{"formula": "B₂AsSb", "sg": "No. 160", "case": "Ge substitutional on Sb (GeSb), on 1 of 7 sublattice sites", "xc": "DFT (r2SCAN)", "remark": "doubtful: it includes the strain energy of another functional's geometry", "substitution energy [eV]": -0.14}